Simulation summary

Q: What does ωB97X-D3(BJ) give for the gas-phase WCl$_5$ + CH$_3$ abstraction product complex before separation into WCl$_4$ and CH$_3$Cl (spin triplet)?
A: The ΔS with respect to the free reactants at 298 K and 1 bar is -126.3 J/(mol K), the Hirshfeld charge of the first reactant fragment is -0.15 e and the fragment spin population of reactant 1 is 1.99.

Task: estimate the ωB97X-D3(BJ) result for a ligand-transfer intermediate in the gas-phase reaction RhCl3 + BH3 → RhHCl2 + BH2Cl (on the singlet surface, new bonds made with the old ones still present) (remark: a ground state's spin is unsure).
Answer: ΔS with respect to the free reactants at 298 K and 1 bar -155.9 J/(mol K)

Q: What does ωB97X-D3(BJ) give for the product complex of the gas-phase protolysis Ru(C2H5)Cp(CO)2 + CH3OH → Ru(C2H5)(CH3O)(CO)2 + CpH (in the singlet electronic state)?
A: The ΔS with respect to the free reactants at 298 K and 1 bar is -176.2 J/(mol K) and the Hirshfeld charge of the first reactant fragment is 0.28 e.

Task: estimate the ωB97X-D3(BJ) result for the post-reactive complex for InF3 + Al(CH3)2Cl → InClF2 + Al(CH3)2F (ligand exchange, gas phase) (in the singlet electronic state).
Answer: ΔS with respect to the free reactants at 298 K and 1 bar -169.5 J/(mol K), internuclear distance R(In–C) of the additional bond between the two reactant fragments 2.20 Å, In-C Mayer bond order (extra bond between the reactants) 0.78, internuclear distance R(F–Al) of the additional bond between the two reactant fragments 1.74 Å, F-Al Mayer bond order (extra bond between the reactants) 0.79 and Hirshfeld charge of the first reactant fragment -0.20 e

Q: What does ωB97X-D3(BJ) give for an intermediate of the gas-phase ligand exchange MoCp(CO)2(NO) + AlCl3 → MoCl(CO)2(NO) + AlCpCl2 (singlet, both breaking and forming bonds present)?
A: The ΔS with respect to the free reactants at 298 K and 1 bar is -189.3 J/(mol K), the internuclear distance R(Mo–Cl) of the additional bond between the two reactant fragments is 2.62 Å, the Mo-Cl Mayer bond order (extra bond between the reactants) is 0.44 and the Hirshfeld charge of the first reactant fragment is 0.09 e.

Q: What does ωB97X-D3(BJ) give for an intermediate in the gas-phase exchange of ligands between WF$_6$ and AlH$_3$ to give WHF$_5$ and AlH$_2$F (singlet, both breaking and forming bonds present)?
A: The ΔS with respect to the free reactants at 298 K and 1 bar is -130.9 J/(mol K), the internuclear distance R(W–Al) of the additional bond between the two reactant fragments is 3.01 Å, the W-Al Mayer bond order (extra bond between the reactants) is 0.17 and the Hirshfeld charge of the first reactant fragment is -0.09 e.

Task: estimate the ωB97X-D3(BJ) result for the reactant complex (RC) of the oxidative addition CuCl(g) + CH$_3$CH$_2$I(g) → Cu(C$_2$H$_5$)ClI(g) (in the singlet electronic state).
Answer: ΔS with respect to the free reactants at 298 K and 1 bar -132.4 J/(mol K) and Hirshfeld charge of the first reactant fragment -0.25 e

Task: estimate the ωB97X-D3(BJ) result for the reactant complex of the gas-phase ligand exchange SiHCl3 + Al(C2H5)3 → SiCl3CH2CH3 + AlH(C2H5)2 (singlet).
Answer: ΔS with respect to the free reactants at 298 K and 1 bar -165.2 J/(mol K), internuclear distance R(Cl–Al) of the additional bond between the two reactant fragments 2.70 Å, Cl-Al Mayer bond order (extra bond between the reactants) 0.21 and Hirshfeld charge of the first reactant fragment 0.19 e

Task: estimate the ωB97X-D3(BJ) result for the product complex of the gas-phase reaction Hf(CH3O)3Cp + HOSiH2OSiH2OH → Hf(OSiH2OSiH2OH)(CH3O)2Cp + CH3OH (singlet; second reactant: a molecular model of a pair of neighbouring silanols; surface modeled: silica).
Answer: ΔS with respect to the free reactants at 298 K and 1 bar -250.9 J/(mol K), internuclear distance R(Hf–O) of the additional bond between the two reactant fragments 2.42 Å, Hf-O Mayer bond order (extra bond between the reactants) 0.38 and Hirshfeld charge of the first reactant fragment 0.12 e

Task: estimate the ωB97X-D3(BJ) result for an intermediate of the gas-phase ligand exchange CoCp2 + AlH3 → CoHCp + AlH2Cp (doublet, with both the old and the new bonds).
Answer: ΔS with respect to the free reactants at 298 K and 1 bar -145.9 J/(mol K), internuclear distance R(Co–Al) of the additional bond between the two reactant fragments 2.57 Å, Co-Al Mayer bond order (extra bond between the reactants) 0.32, Hirshfeld charge of the first reactant fragment 0.14 e and fragment spin population of reactant 1 1.01

Task: estimate the ωB97X-D3(BJ) result for the exit-channel complex of the gas-phase Al(CH$_3$)$_2$Cl + SiHCl$_3$ → Al(SiCl$_3$)(CH$_3$)$_2$ + HCl silylation (in the singlet electronic state).
Answer: ΔS with respect to the free reactants at 298 K and 1 bar -148.8 J/(mol K) and Hirshfeld charge of the first reactant fragment 0.07 e

Task: estimate the ωB97X-D3(BJ) result for the reactant complex of the gas-phase protolysis MoO2Cl2 + (CH3)2NNH2 → MoO2(CH3N(CH3)NH)Cl + HCl (in the singlet electronic state).
Answer: ΔS with respect to the free reactants at 298 K and 1 bar -187.9 J/(mol K) and Hirshfeld charge of the first reactant fragment -0.25 e

Task: estimate the ωB97X-D3(BJ) result for the complex of ReF$_6$ with atomic hydrogen that precedes the gas-phase abstraction yielding ReF$_5$ and HF (spin triplet).
Answer: ΔS with respect to the free reactants at 298 K and 1 bar -31.6 J/(mol K), Hirshfeld charge of the first reactant fragment 0.00 e and fragment spin population of reactant 1 1.01

Q: What does ωB97X-D3(BJ) give for the reactant complex of the gas-phase oxidative addition RhCp + SiH2Cl2 → RhH(SiHCl2)Cp (triplet)?
A: The ΔS with respect to the free reactants at 298 K and 1 bar is -138.5 J/(mol K), the rhodium–chlorine interatomic distance (shorter additional reactant–reactant bond) is 2.46 Å, the MBO(Rh–Cl) for the shorter additional inter-reactant bond is 0.47, the Rh···Cl separation in the longer of the additional bonds joining the reactants is 2.61 Å, the Mayer bond order of the longer additional Rh-Cl bond between the two reactants is 0.36 and the Hirshfeld charge of the first reactant fragment is 0.15 e.

Task: estimate the ωB97X-D3(BJ) result for the pre-reactive complex for the protonolysis reaction TiBr$_4$ + HCOOH → Ti(HCOO)Br$_3$ + HBr in the gas phase (in the singlet electronic state).
Answer: ΔS with respect to the free reactants at 298 K and 1 bar -146.3 J/(mol K) and Hirshfeld charge of the first reactant fragment -0.17 e

Q: What does ωB97X-D3(BJ) give for the product complex of the gas-phase ligand exchange MoF5 + SiH2Cl2 → MoClF4 + SiH2ClF (doublet)?
A: The ΔS with respect to the free reactants at 298 K and 1 bar is -165.3 J/(mol K), the Hirshfeld charge of the first reactant fragment is -0.03 e and the fragment spin population of reactant 1 is 0.93.

Q: What does ωB97X-D3(BJ) give for the product complex of the gas-phase ligand exchange PtF6 + AlCl3 → PtClF5 + AlCl2F (triplet)?
A: The ΔS with respect to the free reactants at 298 K and 1 bar is -136.6 J/(mol K), the internuclear distance R(F–Al) of the additional bond between the two reactant fragments is 1.77 Å, the F-Al Mayer bond order (extra bond between the reactants) is 0.72, the internuclear distance R(F–Cl) of the additional bond between the two reactant fragments is 4.13 Å, the F-Cl Mayer bond order (extra bond between the reactants) is 0.13 and the Hirshfeld charge of the first reactant fragment is -0.43 e.

Q: What does ωB97X-D3(BJ) give for the reactant complex of the gas-phase abstraction NbF5 + SiCl3 → NbF4 + SiCl3F (doublet)?
A: The ΔS with respect to the free reactants at 298 K and 1 bar is -147.6 J/(mol K), the internuclear distance R(Nb–Cl) of the additional bond between the two reactant fragments is 2.82 Å, the Nb-Cl Mayer bond order (extra bond between the reactants) is 0.33, the Hirshfeld charge of the first reactant fragment is -0.15 e and the fragment spin population of reactant 1 is 0.03.

Q: What does ωB97X-D3(BJ) give for the pre-reactive complex for the protonolysis reaction MoOCl$_3$ + CH$_3$OH → MoO(CH$_3$O)Cl$_2$ + HCl in the gas phase (calculated as a doublet)?
A: The ΔS with respect to the free reactants at 298 K and 1 bar is -169.4 J/(mol K), the Hirshfeld charge of the first reactant fragment is -0.23 e and the fragment spin population of reactant 1 is 0.98.

Q: What does ωB97X-D3(BJ) give for the entrance-channel complex of the gas-phase Al(CH$_3$)$_3$ + HOSiH$_2$OSiH$_2$OH → Al(OSiH$_2$OSiH$_2$OH)(CH$_3$)$_2$ + CH$_4$ reaction (singlet; path: proton relay through the neighboring OH; second reactant: a molecular model of a pair of neighbouring silanols; surface modeled: silica)?
A: The ΔS with respect to the free reactants at 298 K and 1 bar is -187.5 J/(mol K) and the Hirshfeld charge of the first reactant fragment is -0.22 e.

Q: What does ωB97X-D3(BJ) give for the reactant complex of the gas-phase ligand exchange ScCl3 + Al(CH3)3 → Sc(CH3)Cl2 + Al(CH3)2Cl (singlet)?
A: The ΔS with respect to the free reactants at 298 K and 1 bar is -140.9 J/(mol K) and the Hirshfeld charge of the first reactant fragment is -0.31 e.

Q: What does ωB97X-D3(BJ) give for the WO$_2$Cl$_2$···SiH$_3$ pre-reaction complex for gas-phase abstraction leading to WO$_2$Cl + SiH$_3$Cl (calculated as a doublet)?
A: The ΔS with respect to the free reactants at 298 K and 1 bar is -141.2 J/(mol K), the internuclear distance R(W–Si) of the additional bond between the two reactant fragments is 2.74 Å, the W-Si Mayer bond order (extra bond between the reactants) is 0.46, the Hirshfeld charge of the first reactant fragment is -0.17 e and the fragment spin population of reactant 1 is 0.57.

Task: estimate the ωB97X-D3(BJ) result for the product complex of the gas-phase abstraction RuOF4 + SiCl3 → RuOF3 + SiCl3F (doublet).
Answer: ΔS with respect to the free reactants at 298 K and 1 bar -140.7 J/(mol K), Hirshfeld charge of the first reactant fragment -0.27 e and fragment spin population of reactant 1 1.00

Q: What does ωB97X-D3(BJ) give for the reactant complex of the gas-phase abstraction AlH(CH3)2 + Cl → Al(CH3)2 + HCl (doublet)?
A: The ΔS with respect to the free reactants at 298 K and 1 bar is -99.6 J/(mol K), the internuclear distance R(Al–Cl) of the additional bond between the two reactant fragments is 2.12 Å, the Al-Cl Mayer bond order (extra bond between the reactants) is 1.10, the Hirshfeld charge of the first reactant fragment is 0.26 e and the fragment spin population of reactant 1 is 0.97.

Q: What does ωB97X-D3(BJ) give for the product complex of the gas-phase ligand exchange MoO2I2 + AlH3 → MoH(O)2I + AlH2I (singlet)?
A: The ΔS with respect to the free reactants at 298 K and 1 bar is -147.4 J/(mol K), the internuclear distance R(O–Al) of the additional bond between the two reactant fragments is 1.80 Å, the O-Al Mayer bond order (extra bond between the reactants) is 0.77 and the Hirshfeld charge of the first reactant fragment is 0.01 e.

Task: estimate the ωB97X-D3(BJ) result for an intermediate in the gas-phase exchange of ligands between MoO$_2$Br$_2$ and BH$_3$ to give MoH(O)$_2$Br and BH$_2$Br (singlet, whose only reacting bonds are the old Mo-Br and the new Mo-H, off the path).
Answer: ΔS with respect to the free reactants at 298 K and 1 bar -129.2 J/(mol K), internuclear distance R(O–B) of the additional bond between the two reactant fragments 1.36 Å, O-B Mayer bond order (extra bond between the reactants) 1.12 and Hirshfeld charge of the first reactant fragment -0.08 e

Task: estimate the ωB97X-D3(BJ) result for an intermediate in the gas-phase addition of NH$_3$ to MoO$_2$Cl$_2$ to form Mo(NH$_2$O)(OH)Cl$_2$ (singlet, whose only reacting bonds are the old H-N and the new N-O).
Answer: ΔS with respect to the free reactants at 298 K and 1 bar -132.2 J/(mol K), internuclear distance R(Cl–H) of the additional bond between the two reactant fragments 2.01 Å, Cl-H Mayer bond order (extra bond between the reactants) 0.20 and Hirshfeld charge of the first reactant fragment -0.55 e

Task: estimate the ωB97X-D3(BJ) result for the reactant complex of the gas-phase addition Ta((CH3)3CN)(N(CH3)2)3 + NH3 → Ta((CH3)3CNH)(N(CH3)2)3(NH2) (in the singlet electronic state).
Answer: ΔS with respect to the free reactants at 298 K and 1 bar -130.1 J/(mol K) and Hirshfeld charge of the first reactant fragment -0.22 e

Task: estimate the ωB97X-D3(BJ) result for an intermediate of the gas-phase ligand exchange BBr3 + BH3 → BHBr2 + BH2Br (singlet, with both the old and the new bonds).
Answer: ΔS with respect to the free reactants at 298 K and 1 bar -141.2 J/(mol K), r(B–B) for the extra bond between the two reactant fragments 2.02 Å, Mayer BO of the additional intermolecular B-B bond between the reactants 0.25 and Hirshfeld charge of the first reactant fragment 0.04 e

Q: What does ωB97X-D3(BJ) give for the product adduct of Si(OCH$_2$)(OCH$_3$)$_2$(CH$_2$CH$_2$CH$_3$) and Si(OH)(OSiH$_3$)$_3$ resulting from the gas-phase reaction between Si(OCH$_3$)$_3$(CH$_2$CH$_2$CH$_3$) and Si(O)(OSiH$_3$)$_3$ (doublet; second reactant: a molecular model of a non-bridging oxygen, which is an Si-O radical; surface modeled: silica)?
A: The ΔS with respect to the free reactants at 298 K and 1 bar is -232.7 J/(mol K), the Hirshfeld charge of the first reactant fragment is 0.29 e and the fragment spin population of reactant 1 is 0.97.

Task: estimate the ωB97X-D3(BJ) result for an intermediate in the gas-phase exchange of ligands between Nb(CH$_3$O)$_5$ and BH$_3$ to give NbH(CH$_3$O)$_4$ and BH$_2$OCH$_3$ (singlet, both breaking and forming bonds present).
Answer: ΔS with respect to the free reactants at 298 K and 1 bar -171.3 J/(mol K), internuclear distance R(Nb–B) of the additional bond between the two reactant fragments 2.63 Å, Nb-B Mayer bond order (extra bond between the reactants) 0.21 and Hirshfeld charge of the first reactant fragment 0.27 e

Q: What does ωB97X-D3(BJ) give for the product complex of the vapor-phase ligand redistribution WCl$_6$ + Al(C$_2$H$_5$)$_3$ → W(C$_2$H$_5$)Cl$_5$ + Al(C$_2$H$_5$)$_2$Cl (in the singlet electronic state)?
A: The ΔS with respect to the free reactants at 298 K and 1 bar is -174.0 J/(mol K), the internuclear distance R(W–C) of the additional bond between the two reactant fragments is 2.81 Å, the W-C Mayer bond order (extra bond between the reactants) is 0.13, the internuclear distance R(Cl–Al) of the additional bond between the two reactant fragments is 2.44 Å, the Cl-Al Mayer bond order (extra bond between the reactants) is 0.43 and the Hirshfeld charge of the first reactant fragment is -0.01 e.